formula, system, theory, remark, 0 K thermochemical threshold energy [eV]
gas-phase electron-impact dissociative ionization Si2HCl5 + e⁻ → Cl⁺ + SiHCl2SiCl2 + 2e⁻, parent molecule: pentachlorodisilane, B2GP-PLYP-D3(BJ)//ωB97X-D3(BJ), not checked against measurements, 17.41